At the r2SCAN level, La2MgS3 in P-3m1 (remark: metallic, and in good metals electrons carry most of the heat) shows a Pugh ratio (K/G) of 1.97, a longitudinal sound velocity vL of 5.22 km s⁻¹, a shear wave velocity of 2.87 km s⁻¹, an average sound velocity of 3.20 km s⁻¹, a θ_Debye of 335 K and a minimum lattice thermal conductivity κ_min of 0.75 W/mK. According to r2SCAN, SrRuRhB2 in I-4m2 (remark: metallic, and in good metals electrons carry most of the heat) has a Pugh ratio (K/G) of 1.84, a longitudinal sound velocity vL of 5.14 km s⁻¹, a shear wave velocity of 2.89 km s⁻¹, an average sound velocity of 3.21 km s⁻¹, a θ_Debye of 376 K and a minimum lattice thermal conductivity κ_min of 0.94 W/mK. According to r2SCAN+rVV10, Ba8IrAu2 in C2/m (remark: metallic, and in good metals electrons carry most of the heat) has a Pugh ratio (K/G) of 2.27, a longitudinal sound velocity vL of 1.97 km s⁻¹, a shear wave velocity of 1.04 km s⁻¹, an average sound velocity of 1.16 km s⁻¹, a θ_Debye of 94 K and a minimum lattice thermal conductivity κ_min of 0.17 W/mK. At the r2SCAN level, BaZrWN4 in P21/m shows a Pugh ratio (K/G) of 3.79, a longitudinal sound velocity vL of 3.95 km s⁻¹, a shear wave velocity of 1.75 km s⁻¹, an average sound velocity of 1.97 km s⁻¹, a θ_Debye of 228 K and a minimum lattice thermal conductivity κ_min of 0.62 W/mK. According to r2SCAN, Ti2Pd3In in P-3m1 (remark: metallic, and in good metals electrons carry most of the heat) has a Pugh ratio (K/G) of 4.49, a longitudinal sound velocity vL of 4.68 km s⁻¹, a shear wave velocity of 1.94 km s⁻¹, an average sound velocity of 2.20 km s⁻¹, a θ_Debye of 258 K and a minimum lattice thermal conductivity κ_min of 0.74 W/mK. At the r2SCAN level, YCuOTe in P4/nmm shows a Pugh ratio (K/G) of 2.62, a longitudinal sound velocity vL of 4.32 km s⁻¹, a shear wave velocity of 2.17 km s⁻¹, an average sound velocity of 2.44 km s⁻¹, a θ_Debye of 274 K and a minimum lattice thermal conductivity κ_min of 0.69 W/mK. According to r2SCAN, Sr2Bi2O2Se3 in C2/m has a Pugh ratio (K/G) of 1.99, a longitudinal sound velocity vL of 3.34 km s⁻¹, a shear wave velocity of 1.83 km s⁻¹, an average sound velocity of 2.04 km s⁻¹, a θ_Debye of 209 K and a minimum lattice thermal conductivity κ_min of 0.46 W/mK. According to r2SCAN, MgTa3Ru4 in Pmmm (remark: metallic, and in good metals electrons carry most of the heat) has a Pugh ratio (K/G) of 2.16, a longitudinal sound velocity vL of 5.42 km s⁻¹, a shear wave velocity of 2.90 km s⁻¹, an average sound velocity of 3.24 km s⁻¹, a θ_Debye of 387 K and a minimum lattice thermal conductivity κ_min of 1.0 W/mK.